Relaxed structures from a DFT study of these cases:
- a regular Si-Si bond with added OH near the interface of SiO2 on Si0.75Ge0.25(001) strained to Si
- a regular Si-Si bond near the interface of SiO2 on Si0.75Ge0.25(001) strained to Si

They can include metastable forms and reference structures, such as a clean host or a free molecule. Learned potentials proposed many of the starting structures, and made any amorphous part.

A periodic cell (Ge20H7O70Si113, charge -1), relaxed in r2SCAN:
210
Lattice="10.8886 0 0 0 10.8886 0 0.5327 0.1803 30.2467" pbc="T T T"
O 2.821 8.221 0.126
O 8.332 2.741 0.238
Si 1.658 7.132 0.574
Si 3.938 9.345 0.611
Si 1.28 1.315 0.701
Si 4.416 4.133 0.654
Si 7.465 7.4 0.748
Si 9.156 9.121 0.742
Si 7.26 1.596 0.757
Si 9.44 3.808 0.842
Si 2.817 5.444 1.825
Si 2.835 0.07 1.946
Si 5.592 8.234 1.918
Si 8.332 5.555 1.965
Si 0.115 8.232 1.955
Si 5.706 2.797 2.058
Si 8.31 10.88 2.074
Si 0.057 2.642 2.171
Si 4.219 6.803 3.232
Si 4.232 1.427 3.303
Si 1.518 4.103 3.3
Si 1.493 9.583 3.324
Si 7.022 4.18 3.394
Si 9.726 6.834 3.358
Si 6.871 9.582 3.38
Si 9.629 1.304 3.502
Si 2.898 8.203 4.63
Si 2.903 2.794 4.679
Ge 0.168 5.445 4.742
Ge 5.556 5.485 4.721
Si 8.33 8.229 4.676
Ge 5.534 0.053 4.764
Si 8.339 2.786 4.765
Ge 0.152 10.855 4.813
Ge 1.552 1.429 6.112
Si 4.22 4.107 6.126
Ge 1.569 6.865 6.107
Ge 6.984 6.883 6.1
Si 4.188 9.529 6.111
Ge 6.958 1.438 6.153
Si 9.695 4.091 6.154
Si 9.646 9.513 6.163
Si 0.17 2.76 7.519
Si 5.581 2.793 7.519
Si 2.909 5.477 7.511
Si 8.341 5.481 7.475
Si 0.155 8.194 7.503
Si 5.595 8.23 7.487
Si 2.878 10.91 7.488
Si 8.334 10.922 7.517
Si 4.215 1.409 8.83
Si 6.989 4.141 8.842
Si 9.69 6.833 8.846
Si 9.687 1.411 8.875
Si 1.552 4.099 8.86
Si 4.269 6.857 8.858
Si 1.531 9.55 8.851
Si 6.966 9.565 8.861
Si 2.919 2.766 10.236
Si 8.361 2.832 10.213
Ge 11.059 5.456 10.224
Si 2.942 8.238 10.21
Si 8.335 8.189 10.199
Ge 5.57 10.947 10.215
Ge 5.62 5.472 10.262
Ge 11.033 10.885 10.25
Ge 1.575 1.386 11.637
Ge 6.935 1.514 11.577
Ge 1.614 6.833 11.591
Si 9.648 9.499 11.612
Si 4.26 9.573 11.644
Si 4.256 4.099 11.656
Si 9.699 4.14 11.657
Ge 7.019 6.853 11.689
Si 8.245 10.93 12.842
Si 11.057 8.128 12.927
Si 11.082 2.782 12.964
Si 2.978 5.481 13.032
Si 5.633 8.257 13.026
Si 5.608 2.83 13.095
Si 8.394 5.485 13.106
Si 2.934 10.901 13.054
Si 9.628 1.375 14.122
Si 1.592 4.096 14.334
Si 1.515 9.466 14.271
Si 7.013 9.629 14.343
Si 4.273 1.402 14.436
Si 4.314 6.899 14.408
Si 9.769 6.874 14.444
Si 7.011 4.168 14.5
Si 10.611 10.514 15.291
Si 8.927 8.834 15.442
Si 8.337 2.581 15.657
Si 2.763 8.105 15.729
Si 2.983 2.833 15.786
Ge 11.087 5.358 15.797
Ge 5.824 5.762 15.906
Ge 5.581 10.875 15.852
O 11.044 0.243 16.754
O 2.104 2.02 16.936
Si 10.047 3.512 16.908
Si 4.215 4.457 17.023
Si 7.277 1.061 17.147
Si 3.942 9.58 17.056
Si 1.798 6.449 17.174
Si 0.566 1.685 17.369
O 3.026 5.444 17.583
O 8.235 10.733 17.647
Ge 6.901 7.225 17.734
H 3.018 10.553 17.7
Si 8.615 9.088 17.79
O 10.172 8.541 18.082
O 4.979 3.816 18.315
H 9.603 3.904 18.26
O 6.822 1.936 18.455
O 1.162 6.874 18.611
Si 5.13 8.467 18.703
O 0.445 1.444 18.958
Si 6.274 3.299 19.131
Si 10.629 7.43 19.17
O 7.469 4.387 19.257
O 9.556 6.202 19.267
O 8.257 8.989 19.448
Si 7.944 5.95 19.485
O 5.669 9.801 19.575
H 7.432 9.442 19.659
O 4.367 7.56 19.844
Si 10.873 1.176 20.459
O 5.734 2.966 20.612
O 10.925 8.048 20.644
O 9.258 1.036 20.7
O 0.633 10.656 20.958
O 7.764 6.254 21.09
Si 5.495 10.315 21.108
O 4.532 0.704 21.25
O 0.511 2.447 21.287
O 3.15 2.899 21.305
Si 4.617 2.291 21.549
Si 4.387 7.597 21.457
Si 10.867 9.327 21.621
O 6.972 10.733 21.604
O 1.469 4.844 21.83
Si 8.528 0.16 21.864
O 2.888 7.198 21.902
O 4.83 9.09 21.943
Si 1.714 3.23 21.995
O 5.419 6.555 22.133
O 9.339 9.667 22.055
Si 6.928 6.069 22.447
Si 2.221 5.973 22.705
O 6.946 4.512 22.918
O 0.791 9.008 22.986
O 5.127 2.55 23.07
O 8.623 1.006 23.239
O 3.436 5.185 23.43
O 1.651 2.718 23.525
O 7.509 6.961 23.68
Si 6.16 3.487 23.892
O 1.253 6.569 23.851
H 2.151 3.181 24.203
Si 0.574 7.992 24.214
O 9.9 7.731 24.428
Si 8.062 1.207 24.725
O 7.145 2.538 24.751
Si 8.486 7.204 24.944
O 5.346 4.38 24.972
Si 3.92 5.118 24.955
O 7.197 10.777 25.154
O 2.773 4.199 25.64
O 4.033 6.596 25.579
O 1.204 8.593 25.564
O 9.325 1.453 25.713
O 8.683 5.796 25.741
O 7.913 8.339 25.962
O 5.405 8.868 25.987
H 2.75 10.559 25.969
Si 6.87 9.559 26.175
O 0.735 2.714 26.448
Si 2.072 9.44 26.63
Si 4.506 7.695 26.671
Si 10.119 2.248 26.869
Si 2.016 3.574 26.915
O 9.304 3.611 27.22
Si 8.932 5.193 27.219
O 3.189 8.424 27.268
O 3.083 2.614 27.654
O 5.23 4.198 27.68
O 6.934 10.216 27.662
O 5.359 6.876 27.793
O 1.087 10.028 27.773
O 1.626 4.819 27.855
O 10.154 6.036 27.909
O 5.378 1.489 27.96
O 10.281 1.201 28.102
O 7.566 5.385 28.056
Si 4.554 2.842 28.28
Si 5.987 5.484 28.344
Si 6.154 0.274 28.716
Si 0.555 5.578 28.788
Si 11 10.806 28.796
O 9.919 9.758 29.404
O 1.344 6.8 29.495
O 5.092 10.238 29.516
H 7.733 7.34 29.557
O 7.216 0.977 29.7
O 4.446 3.12 29.872
O 10.906 4.507 29.858
H 2.338 2.447 29.968
O 5.76 5.398 29.951
O 0.934 0.401 30.096

A periodic cell (Ge20H7O70Si113, charge -1), relaxed in r2SCAN:
210
Lattice="10.8886 0 0 0 10.8886 0 0.5327 0.1803 30.2467" pbc="T T T"
O 2.818 8.215 0.126
O 8.331 2.734 0.241
Si 1.656 7.125 0.577
Si 3.934 9.339 0.611
Si 1.276 1.313 0.708
Si 4.416 4.127 0.661
Si 7.463 7.394 0.749
Si 9.152 9.116 0.743
Si 7.258 1.59 0.764
Si 9.44 3.802 0.844
Si 2.816 5.438 1.828
Si 2.831 0.062 1.948
Si 5.589 8.228 1.918
Si 8.329 5.548 1.965
Si 0.112 8.225 1.955
Si 5.704 2.789 2.064
Si 8.308 10.872 2.078
Si 0.055 2.639 2.177
Si 4.218 6.796 3.234
Si 4.229 1.417 3.306
Si 1.517 4.098 3.304
Si 1.489 9.574 3.326
Si 7.021 4.172 3.397
Si 9.723 6.827 3.359
Si 6.868 9.574 3.382
Si 9.628 1.296 3.505
Si 2.894 8.193 4.631
Si 2.901 2.785 4.682
Ge 0.165 5.437 4.744
Ge 5.554 5.477 4.723
Si 8.327 8.22 4.677
Ge 5.531 0.043 4.766
Si 8.336 2.776 4.768
Ge 0.149 10.846 4.816
Ge 1.55 1.42 6.114
Si 4.218 4.098 6.128
Ge 1.567 6.855 6.109
Ge 6.981 6.873 6.102
Si 4.185 9.518 6.112
Ge 6.956 1.427 6.155
Si 9.693 4.081 6.155
Si 9.643 9.502 6.165
Si 0.167 2.749 7.521
Si 5.578 2.781 7.521
Si 2.906 5.465 7.513
Si 8.338 5.469 7.476
Si 0.152 8.182 7.505
Si 5.591 8.219 7.488
Si 2.875 10.898 7.488
Si 8.33 10.909 7.52
Si 4.213 1.395 8.83
Si 6.987 4.128 8.844
Si 9.687 6.819 8.847
Si 9.684 1.399 8.877
Si 1.548 4.087 8.862
Si 4.266 6.846 8.859
Si 1.528 9.538 8.852
Si 6.961 9.551 8.864
Si 2.914 2.75 10.234
Si 8.359 2.818 10.216
Ge 11.054 5.442 10.227
Si 2.938 8.227 10.211
Si 8.329 8.172 10.199
Ge 5.566 10.935 10.217
Ge 5.617 5.459 10.261
Ge 11.028 10.871 10.251
Ge 1.57 1.372 11.638
Ge 6.936 1.496 11.58
Si 4.254 4.081 11.649
Ge 1.606 6.825 11.592
Si 9.639 9.485 11.609
Si 4.256 9.562 11.647
Si 9.696 4.125 11.664
Ge 7.018 6.833 11.691
Si 8.242 10.91 12.848
Si 11.042 8.117 12.927
Si 11.076 2.761 12.97
Si 2.972 5.463 13.016
Si 5.636 8.246 13.021
Si 5.608 2.815 13.091
Si 8.389 5.464 13.116
Si 2.927 10.889 13.058
Si 9.624 1.35 14.133
Si 1.592 4.083 14.326
Si 1.498 9.456 14.267
Si 4.278 1.39 14.433
Si 4.312 6.878 14.382
Si 9.755 6.869 14.449
Si 7.017 9.607 14.352
Si 7.011 4.133 14.51
Si 10.596 10.489 15.314
Si 8.913 8.812 15.489
Si 8.328 2.534 15.682
Si 2.757 8.079 15.687
Si 2.992 2.828 15.777
Ge 11.077 5.34 15.783
Ge 5.812 5.745 15.888
Ge 5.572 10.851 15.851
O 11.028 0.236 16.771
O 2.107 2.003 16.91
Si 10.042 3.499 16.903
Si 4.206 4.456 17.029
Si 3.912 9.554 17.02
Si 1.791 6.444 17.14
Si 7.255 1.01 17.19
Si 0.572 1.683 17.356
O 3.009 5.44 17.586
H 2.974 10.53 17.636
Ge 6.83 7.175 17.739
O 8.175 10.675 17.751
Si 8.499 9.026 17.87
O 10.098 8.638 18.197
O 4.982 3.833 18.323
H 9.618 3.897 18.259
O 6.802 1.931 18.464
O 1.143 6.931 18.554
Si 5.111 8.508 18.696
O 0.487 1.468 18.952
Si 6.276 3.303 19.136
Si 10.625 7.452 19.164
O 7.487 4.374 19.258
O 9.559 6.219 19.255
Si 7.942 5.947 19.473
O 7.967 8.779 19.479
O 5.509 9.912 19.491
O 4.392 7.58 19.852
H 8.506 9.046 20.234
Si 10.902 1.245 20.452
O 5.742 2.98 20.621
O 10.96 8.064 20.644
O 9.283 1.132 20.686
Si 5.498 10.371 21.034
O 0.641 10.717 20.97
O 7.784 6.242 21.085
O 4.503 0.73 21.269
O 0.528 2.53 21.259
O 3.16 2.957 21.301
Si 4.441 7.641 21.462
O 6.967 10.86 21.505
Si 4.612 2.314 21.551
Si 10.877 9.37 21.586
Si 8.516 0.231 21.8
O 1.504 4.928 21.805
O 9.284 9.678 21.832
O 2.937 7.283 21.942
O 4.94 9.121 21.92
Si 1.727 3.311 21.979
O 5.44 6.563 22.135
Si 6.945 6.069 22.442
Si 2.25 6.043 22.706
O 6.96 4.515 22.919
O 0.709 9.087 22.999
O 5.114 2.573 23.075
O 8.667 0.937 23.242
O 3.438 5.225 23.444
O 1.626 2.802 23.507
O 7.532 6.963 23.672
O 1.255 6.638 23.83
Si 6.167 3.49 23.886
H 2.136 3.24 24.195
Si 0.559 8.042 24.218
O 9.893 7.759 24.456
Si 8.074 1.186 24.715
O 7.163 2.521 24.709
O 5.359 4.383 24.974
Si 3.932 5.122 24.963
Si 8.483 7.204 24.953
O 7.2 10.767 25.154
O 2.783 4.196 25.64
O 4.041 6.593 25.603
O 1.212 8.65 25.552
O 9.33 1.446 25.706
O 8.688 5.794 25.74
O 7.893 8.326 25.974
O 5.393 8.876 26.004
H 2.779 10.583 26.012
Si 6.862 9.558 26.184
O 0.736 2.711 26.443
Si 2.081 9.46 26.645
Si 4.503 7.697 26.691
Si 10.12 2.244 26.865
Si 2.017 3.571 26.911
O 9.301 3.606 27.212
Si 8.931 5.188 27.22
O 3.177 8.42 27.278
O 3.08 2.612 27.656
O 5.221 4.203 27.685
O 6.935 10.221 27.666
O 1.622 4.816 27.848
O 5.358 6.883 27.815
O 1.089 10.036 27.786
O 10.151 6.03 27.913
O 5.378 1.492 27.963
O 10.277 1.201 28.1
O 7.562 5.382 28.051
Si 4.551 2.843 28.284
Si 5.986 5.484 28.353
Si 6.15 0.275 28.72
Si 0.553 5.57 28.79
Si 10.992 10.809 28.804
O 9.912 9.756 29.405
O 1.342 6.79 29.498
O 5.086 10.235 29.514
H 7.73 7.335 29.557
O 7.211 0.974 29.707
O 4.442 3.118 29.876
O 10.906 4.495 29.856
H 2.337 2.44 29.972
O 5.767 5.389 29.96
O 0.916 0.406 30.108

A periodic cell (Ge20H7O70Si113, charge -1), relaxed in r2SCAN:
210
Lattice="10.8886 0 0 0 10.8886 0 0.5327 0.1803 30.2467" pbc="T T T"
O 2.847 8.212 0.142
O 8.358 2.722 0.246
Si 1.693 7.12 0.613
Si 3.969 9.327 0.647
Si 1.32 1.302 0.726
Si 4.437 4.13 0.652
Si 7.286 1.578 0.778
Si 7.49 7.394 0.79
Si 9.179 9.114 0.774
Si 9.466 3.787 0.865
Si 2.846 5.43 1.859
Si 2.861 0.052 1.981
Si 8.355 5.534 1.994
Si 0.13 8.216 1.988
Si 5.609 8.219 1.962
Si 5.717 2.786 2.067
Si 8.324 10.862 2.112
Si 0.073 2.614 2.195
Si 4.244 1.423 3.335
Si 1.534 4.082 3.327
Si 4.231 6.796 3.277
Si 7.032 4.165 3.42
Si 9.732 6.824 3.395
Si 1.507 9.57 3.36
Si 6.885 9.565 3.425
Si 9.636 1.296 3.543
Si 2.908 2.779 4.714
Si 2.899 8.188 4.667
Si 8.33 8.205 4.715
Ge 5.531 0.033 4.8
Si 8.335 2.774 4.798
Ge 0.164 5.416 4.774
Ge 5.558 5.462 4.761
Ge 0.154 10.836 4.856
Ge 1.563 6.849 6.148
Ge 1.554 1.419 6.168
Ge 6.952 1.427 6.197
Si 4.212 4.094 6.172
Si 9.684 4.071 6.204
Ge 6.98 6.864 6.165
Si 4.177 9.513 6.159
Si 9.637 9.489 6.203
Si 8.323 5.437 7.541
Si 5.562 8.207 7.543
Si 11.016 8.163 7.544
Si 2.867 10.879 7.546
Si 0.146 2.74 7.573
Si 5.557 2.771 7.566
Si 2.89 5.452 7.556
Si 8.32 10.893 7.553
Si 4.196 1.395 8.888
Si 9.65 1.393 8.921
Si 1.533 4.083 8.911
Si 6.967 4.092 8.912
Si 4.218 6.847 8.919
Si 9.662 6.81 8.899
Si 1.5 9.521 8.892
Si 6.951 9.542 8.9
Si 8.303 8.165 10.233
Si 2.888 2.75 10.281
Si 8.315 2.76 10.293
Ge 5.571 5.436 10.299
Ge 11.009 5.409 10.284
Si 2.865 8.212 10.272
Ge 5.554 10.919 10.262
Ge 10.989 10.855 10.29
Ge 1.521 1.384 11.679
Ge 6.909 1.435 11.718
Si 4.217 4.068 11.715
Si 9.654 4.071 11.725
Ge 1.533 6.805 11.689
Ge 6.979 6.833 11.718
Si 9.595 9.474 11.663
Si 4.192 9.578 11.665
Si 10.936 8.123 13.008
Si 5.531 8.224 13.005
Si 8.212 10.8 12.988
Si 11.014 2.721 13.06
Si 2.901 5.412 13.082
Si 8.326 5.424 13.123
Si 2.91 10.931 13.082
Si 5.533 2.789 13.17
Si 1.518 9.427 14.234
Si 9.535 1.308 14.26
Si 1.542 4.049 14.424
Si 4.243 6.877 14.388
Si 6.85 9.528 14.428
Si 6.968 4.118 14.538
Si 9.653 6.816 14.497
Si 4.168 1.456 14.562
Si 11.065 10.87 15.381
Si 2.779 8.151 15.712
Si 8.341 2.62 15.768
Ge 11.052 5.396 15.821
Si 8.23 8.195 15.777
Ge 5.726 5.717 15.871
Ge 5.516 10.897 15.889
Si 3.026 3.01 15.956
O 1.104 1.072 16.166
O 10.632 10.106 16.949
Si 10.032 3.633 17.032
Si 4.132 4.659 17.141
Si 1.718 6.61 17.131
Si 3.932 9.582 17.117
Si 7.19 1.13 17.174
Si 0.827 2.091 17.415
Si 9.084 9.529 17.402
O 2.339 2.659 17.502
Ge 6.919 7.128 17.52
O 2.939 5.664 17.708
H 11.045 10.62 17.698
O 8.226 10.855 17.766
H 3.009 10.498 17.852
H 9.619 3.941 18.412
O 4.908 4.026 18.437
O 0.925 7.318 18.392
O 6.646 1.989 18.455
Si 5.319 8.517 18.626
O 0.368 1.1 18.678
O 9.554 8.78 18.771
Si 6.21 3.389 19.136
O 7.474 4.41 19.182
O 9.58 6.211 19.308
Si 10.501 7.547 19.298
Si 7.959 5.95 19.413
O 5.908 9.813 19.477
O 4.747 7.489 19.788
Si 10.948 1.149 20.29
O 9.361 1.1 20.666
O 5.792 3.081 20.652
O 0.699 2.524 20.812
O 11.013 8.015 20.762
O 0.71 10.668 20.887
O 7.681 6.303 20.991
Si 5.64 10.361 20.979
O 4.645 0.739 21.073
O 3.232 2.901 21.32
Si 4.546 7.627 21.393
Si 4.698 2.293 21.526
O 1.567 4.921 21.609
Si 10.945 9.377 21.641
O 7.059 10.843 21.562
O 3.012 7.231 21.724
Si 8.609 0.232 21.835
Si 1.737 3.3 21.782
O 4.937 9.151 21.81
O 9.383 9.702 21.928
O 5.478 6.625 22.244
Si 6.983 6.08 22.44
Si 2.299 6.03 22.543
O 6.982 4.517 22.885
O 5.214 2.477 23.05
O 0.833 9.155 23.03
O 8.728 1.014 23.237
O 1.376 2.798 23.272
O 3.436 5.204 23.343
O 1.299 6.651 23.642
O 7.676 6.943 23.622
Si 6.202 3.476 23.864
H 1.802 3.198 24.038
Si 0.66 8.032 24.187
O 9.996 7.759 24.436
Si 8.12 1.211 24.721
O 7.215 2.554 24.717
O 5.326 4.357 24.899
Si 3.907 5.118 24.881
Si 8.582 7.21 24.941
O 7.242 10.783 25.127
O 4.056 6.591 25.519
O 1.345 8.542 25.537
O 2.737 4.223 25.558
O 9.37 1.445 25.716
O 8.763 5.809 25.743
O 7.97 8.354 25.918
O 5.46 8.839 25.937
H 2.799 10.555 26.012
Si 6.908 9.56 26.156
O 0.783 2.698 26.4
Si 4.562 7.665 26.632
Si 2.139 9.412 26.653
Si 10.178 2.237 26.871
Si 2.055 3.577 26.875
O 9.37 3.607 27.206
Si 9.001 5.192 27.229
O 3.268 8.402 27.269
O 3.152 2.627 27.575
O 5.322 4.159 27.648
O 6.951 10.207 27.642
O 5.423 6.832 27.728
O 1.658 4.789 27.85
O 1.102 9.963 27.762
O 10.22 6.032 27.913
O 5.399 1.457 27.976
O 10.357 1.183 28.088
O 7.629 5.378 28.05
Si 4.601 2.832 28.264
Si 6.046 5.455 28.331
Si 6.187 0.249 28.736
Si 0.605 5.553 28.813
Si 11.052 10.779 28.807
O 9.955 9.764 29.431
O 1.406 6.764 29.516
O 5.141 10.203 29.54
H 7.737 7.337 29.6
O 7.258 0.959 29.703
O 4.455 3.139 29.844
O 10.925 4.485 29.865
O 5.784 5.387 29.929
H 2.373 2.455 30.007
O 1.024 0.382 30.07

A periodic cell (Ge20H7O70Si113, net moment 1 μB), relaxed in r2SCAN:
210
Lattice="10.8886 0 0 0 10.8886 0 0.5327 0.1803 30.2467" pbc="T T T"
O 2.809 8.204 0.136
O 8.327 2.72 0.247
Si 1.648 7.113 0.58
Si 3.927 9.329 0.615
Si 1.269 1.306 0.714
Si 4.407 4.115 0.657
Si 7.452 7.385 0.749
Si 9.14 9.107 0.74
Si 7.251 1.579 0.768
Si 9.437 3.792 0.837
Si 2.806 5.425 1.83
Si 5.58 8.215 1.924
Si 2.821 0.05 1.953
Si 8.32 5.537 1.962
Si 0.098 8.213 1.955
Si 5.691 2.776 2.063
Si 8.298 10.858 2.083
Si 0.048 2.633 2.181
Si 4.206 6.783 3.236
Si 4.218 1.406 3.31
Si 1.507 4.089 3.311
Si 1.475 9.561 3.327
Si 7.009 4.16 3.394
Si 9.708 6.815 3.362
Si 6.857 9.561 3.389
Si 9.618 1.285 3.505
Si 2.878 8.178 4.632
Si 2.886 2.77 4.688
Ge 0.149 5.425 4.747
Ge 5.538 5.459 4.723
Si 8.309 8.203 4.687
Ge 5.516 0.029 4.77
Si 8.321 2.762 4.766
Ge 0.132 10.829 4.819
Ge 1.532 1.402 6.117
Si 4.203 4.083 6.134
Ge 1.55 6.842 6.112
Ge 6.959 6.852 6.109
Si 4.166 9.503 6.114
Ge 6.941 1.414 6.157
Si 9.676 4.065 6.156
Si 9.626 9.487 6.173
Si 0.146 2.73 7.523
Si 5.562 2.764 7.526
Si 8.317 5.446 7.481
Si 2.886 5.451 7.517
Si 0.135 8.163 7.512
Si 5.564 8.2 7.492
Si 2.853 10.879 7.492
Si 8.309 10.895 7.526
Si 4.191 1.377 8.831
Si 9.664 6.797 8.848
Si 9.665 1.381 8.886
Si 1.527 4.068 8.861
Si 6.969 4.105 8.857
Si 4.237 6.831 8.872
Si 1.508 9.52 8.862
Si 6.935 9.532 8.863
Si 2.893 2.732 10.232
Si 8.336 2.788 10.236
Ge 11.02 5.41 10.229
Si 2.903 8.207 10.234
Si 8.306 8.156 10.194
Ge 5.532 10.906 10.219
Ge 5.596 5.444 10.265
Ge 11.012 10.855 10.262
Ge 1.554 1.357 11.646
Ge 6.907 1.451 11.586
Si 4.231 4.063 11.644
Ge 1.555 6.796 11.6
Si 9.613 9.465 11.609
Si 9.675 4.096 11.683
Ge 6.999 6.824 11.69
Si 4.225 9.546 11.666
Si 10.998 8.095 12.944
Si 8.218 10.874 12.866
Si 11.057 2.726 12.992
Si 2.934 5.437 13.008
Si 5.616 8.229 13.027
Si 5.58 2.784 13.078
Si 8.365 5.455 13.116
Si 2.896 10.879 13.083
Si 9.596 1.309 14.156
Si 1.573 4.061 14.337
Si 1.451 9.434 14.282
Si 4.265 1.381 14.449
Si 4.271 6.862 14.353
Si 6.973 9.591 14.392
Si 6.986 4.108 14.472
Si 9.729 6.829 14.494
Si 10.562 10.458 15.371
Si 8.809 8.728 15.604
Si 8.325 2.566 15.668
Si 2.751 8.075 15.679
Si 2.978 2.816 15.79
Ge 11.082 5.328 15.808
Ge 5.753 5.684 15.818
Ge 5.577 10.869 15.887
O 11.039 0.228 16.794
O 2.102 1.989 16.925
Si 10.039 3.496 16.92
Si 4.18 4.441 17.037
Si 3.891 9.564 17.012
Si 1.802 6.454 17.138
Si 7.271 1.092 17.189
Si 0.571 1.681 17.378
O 3.004 5.444 17.597
Ge 6.788 7.102 17.616
H 2.947 10.523 17.643
O 8.311 10.843 17.77
Si 8.692 9.253 17.933
O 4.989 3.87 18.329
H 9.608 3.888 18.276
O 10.235 8.825 18.317
O 6.801 1.973 18.475
O 1.173 6.983 18.546
Si 5.155 8.558 18.646
O 0.486 1.474 18.968
Si 6.285 3.351 19.142
O 7.505 4.421 19.223
O 9.568 6.332 19.181
Si 10.69 7.521 19.194
Si 7.97 5.989 19.423
O 7.956 8.807 19.36
O 5.54 9.956 19.444
O 4.558 7.555 19.805
H 8.418 9.012 20.191
Si 10.912 1.263 20.476
O 5.764 3.044 20.627
O 9.293 1.152 20.698
O 11.014 8.051 20.696
O 7.787 6.301 21.025
Si 5.5 10.412 20.996
O 0.644 10.728 20.983
O 4.522 0.78 21.219
O 0.546 2.551 21.265
O 3.176 2.997 21.286
Si 4.493 7.651 21.422
Si 4.628 2.36 21.542
O 6.977 10.869 21.466
Si 10.881 9.384 21.605
Si 8.521 0.229 21.793
O 1.512 4.95 21.81
O 2.98 7.268 21.841
O 9.268 9.659 21.757
O 4.925 9.158 21.857
Si 1.747 3.335 21.984
O 5.488 6.613 22.149
Si 6.993 6.098 22.42
Si 2.291 6.07 22.678
O 6.993 4.541 22.883
O 0.679 9.142 23.035
O 5.138 2.599 23.062
O 8.682 0.887 23.248
O 3.473 5.253 23.426
O 1.663 2.809 23.503
O 7.62 6.981 23.631
O 1.328 6.705 23.801
Si 6.201 3.518 23.865
H 2.16 3.248 24.201
Si 0.598 8.073 24.243
O 9.952 7.731 24.513
Si 8.085 1.185 24.716
O 7.203 2.539 24.666
O 5.392 4.409 24.951
Si 3.953 5.133 24.953
Si 8.515 7.207 24.96
O 7.186 10.79 25.165
O 2.805 4.198 25.621
O 4.048 6.597 25.607
O 1.267 8.687 25.56
O 9.344 1.441 25.699
O 8.663 5.791 25.747
O 7.908 8.345 25.948
O 5.404 8.869 26
H 2.824 10.611 26.083
Si 6.865 9.563 26.184
O 0.748 2.715 26.424
Si 4.52 7.693 26.699
Si 2.118 9.475 26.684
Si 10.136 2.241 26.857
Si 2.031 3.573 26.895
O 9.31 3.598 27.201
Si 8.932 5.178 27.221
O 3.203 8.417 27.304
O 3.089 2.609 27.639
O 5.234 4.191 27.68
O 6.936 10.208 27.672
O 1.63 4.812 27.838
O 5.381 6.872 27.812
O 1.106 10.023 27.82
O 10.158 6.021 27.901
O 5.378 1.479 27.964
O 10.296 1.197 28.09
O 7.574 5.362 28.072
Si 4.555 2.834 28.277
Si 5.995 5.47 28.356
Si 6.148 0.262 28.725
Si 0.556 5.558 28.782
Si 10.992 10.804 28.813
O 9.901 9.755 29.405
O 1.341 6.776 29.499
O 5.083 10.224 29.521
H 7.713 7.328 29.559
O 7.208 0.961 29.713
O 10.901 4.482 29.847
O 4.434 3.111 29.869
H 2.333 2.423 29.969
O 5.76 5.378 29.963
O 0.892 0.402 30.132
